We ran DFT (PBEsol) on a W_Cu substitutional defect at the Σ5 (310)[001] symmetric tilt GB in CuAl2 (θ) (0.91 nm² per solute atom) (remark: not checked against measurements; the solute relaxes over 1 Å off that site) and found that its segregation energy from a substitutional site in bulk CuAl2 (negative if bound) (most stable site) is -0.05 eV.